According to LAK on r²SCAN geometries, an O atom (neighbours Ga at 1.81 Å (which has 4 O), In at 2.07 Å (5 O), In at 2.14 Å (4 O); 4.47 Å from the defect) at an O vacancy holding one H (charge 0; as H on metal; the missing O was bonded to 2 In and 1 Zn; nearest metals In at 2.0 Å, Zn at 2.1 Å, In at 2.6 Å, Ga at 3.2 Å and Ga at 3.3 Å) in a-InGaZnO$_4$ (cooling rate 270 K/ps) (remark: a learned potential made the glass; it may ionize in a larger cell; this form is never the stable one in HSE06) has a s-projected atomic spin population (PAW sphere) of 0.007 electrons and a p spin population ρ$_p$ inside the atom's PAW sphere of 0.036 electrons.